When randomly distributed substitutional Hf on Ir sites in Ir (iridium) in #225 (defect-to-lattice-site ratio 12.0:100) is calculated with GGA-PBEsol, the r.m.s. atomic displacement √⟨u²⟩ relative to the lattice sites is 0.07 Å and the largest principal strain against the perfect crystal at equal volume, in any cell, uncertain by up to 2 points is 0.1 %.

When gaseous Cu(allyl) (name: (allyl)copper) is calculated with CCSD(T)//ωB97X-D3(BJ) (remark: not checked against measurements), the adiabatic electron affinity Eea is 0.62 eV and the vertical detachment energy of the anion is 0.68 eV.

When a Si atom (in Cl3Si; bonded to 3 Cl, and to Ge of the surface) of the adsorbed product of the step Ge-H* + SiCl4 → Ge-SiCl3* + HCl on hydrogen-passivated Ge(100)-2×1 surface with a single H on every dimer atom (surface concentration Γ = 0.78 nm⁻²) is calculated with HSE06 ΔSCF on r2SCAN+rVV10 geometries (remark: not checked against measurements; the product may have lower forms), the shift in Si 2p3/2 core ionisation energy relative to silicon attached to 4 Cl in SiCl4 gas is -3.24 eV.

When a H–Si defect pair (H_i–Si_Y) in cubic yttria (charge +2, on the Y site with 6 O at 2.25 to 2.33 Å, atom: O with 1 H at 0.99 Å, 3 Y at 2.26 to 2.31 Å and 1 O at 2.58 Å, 1.0 Å from the defect) is calculated with PBEsol ΔSCF on r2SCAN geometries (remark: such values missed their lab check), the O 1s core-electron binding energy shift (ΔCEBE) relative to the pristine lattice is 2.35 eV.

When a S–O defect pair (S_C–O_C) in 4H-silicon carbide (4H polytype, charge +1, spin 1/2, on the hexagonal site of C and the hexagonal site of C, about C1 symmetry, nucleus: C with 4 Si at 1.88 to 1.89 Å, 4.73 Å from the atom with the most spin) is calculated with HSE (remark: probably depends on the cell's size; sensitive to the k-mesh; rough, as it's sensitive to the k-mesh), the ¹³C hyperfine tensor eigenvalue with the smallest absolute value is 36.1 MHz, the A(¹³C) principal value (second largest in magnitude) is 36.4 MHz, the principal ¹³C hyperfine coupling constant of largest magnitude is 37.2 MHz and the core-polarization correction to the ¹³C Fermi-contact hyperfine coupling is 1.12 MHz.

We ran GGA-PBEsol on substitutional Mo–V_Al pair diffusion along the Σ3 (111)[1-10] symmetric tilt grain boundary in CsCl-type IrAl (remark: not checked against measurements) and found that its migration energy barrier in the [1-10] direction is 2.09 eV and its migration energy barrier in the [11-2] direction is 2.09 eV.

When the reaction O-H* + ZrCp(NMe2)3 → O-Zr(C5H5)(NMe2)2* + HNMe2 (first ligand exchange) on hydroxyl-terminated β-Ga2O3(010), 5.8 terminal OH and 5.8 bridging OH per nm² (in-plane supercell area 1.37 nm²) is calculated with HSE06-D3(BJ)//r2SCAN+rVV10 (remark: r2SCAN+rVV10 missed its lab check on barriers; a barrierless path may exist; a lower path may exist; the path ends above the lowest product, and the step's own rise may be far lower), the overall energy barrier including desorption (largest rise from any state to a later one) is 0.27 eV.

When an O atom (bonded to 3 Ga; 2.99 Å from the defect) at an O vacancy (charge 0; the missing O was bonded to 2 Ga and 1 Zn; nearest metals Ga at 1.5 Å, Ga at 1.6 Å, Zn at 2.4 Å, Zn at 3.1 Å and Ga at 3.2 Å) in Ga-Zn-O in the amorphous phase (Ga:Zn at. ratio 2:1) is calculated with LAK on r2SCAN geometries (remark: such values missed their lab check; a learned potential made the glass), the NQCC C_Q for ¹⁷O is 4.24 MHz.

When the band of the O-H stretch of OH bonded to Si (one mode per cell) at the reacting site after the step H2O(g) → OH* + H* (at the two atoms of one dimer (bare Si and bare Ge)) on clean Si(001)-2×1 (2.4 nm² cell) is calculated with rev-vdW-DF2 (remark: the product may have lower forms), the harmonic frequency ω is 3661 cm⁻¹.

When an ordered monolayer of the alcohol C18H38O (R-OH → RO* + H*, R = octadecyl, H* on a surface anion) on bare tetragonal SrTiO3(001), SrO-ended (packing density 3.3 molecules/nm², 1 per supercell) is calculated with BEEF-vdW on rev-vdW-DF2 geometries (remark: this kind of calculation missed its lab check; such changes were mostly too negative), the WF shift vs. uncoated substrate (flat-band vacuum-level step) is 1.26 eV.

We ran PBEsol ΔSCF on r2SCAN+rVV10 geometries on a C atom (in C2H6In; bonded to 3 H and In; one of 2 alike) of the adsorbed product of the step O-H* + InMe3 → O-InMe2* + CH4 on wurtzite ZnO(10-10) hydroxylated to 3.0 terminal and 3.0 bridging OH plus 3.0 adsorbed H2O per nm² (surface concentration Γ = 0.75 nm⁻²) (remark: not checked against measurements; the product may have lower forms) and found that its C 1s binding energy shift with respect to C bound to 3 H and one In in gaseous trimethylindium is -0.80 eV.

We ran collision-limit rate theory on ωB97M-V//ωB97X-D3(BJ) on the protolytic ligand substitution of GaF3(g) with (CH3)2NNH2(g) that produces Ga(CH3N(CH3)NH)F2(g) and releases HF(g) (remark: this method missed its lab check on rates; no saddle was found, and the real rate may be far lower; the pair may be trapped as a complex) and found that its log10 of an upper limit on the rate constant (cm³ molecule⁻¹ s⁻¹) at 100 °C in the high-pressure limit is -13.9, its log10 of an upper limit on the rate constant (cm³ molecule⁻¹ s⁻¹) at 200 °C in the high-pressure limit is -13.2, its log10 of an upper limit on the rate constant (cm³ molecule⁻¹ s⁻¹) at 300 °C in the high-pressure limit is -12.7 and its log10 of an upper limit on the rate constant (cm³ molecule⁻¹ s⁻¹) at 400 °C in the high-pressure limit is -12.3.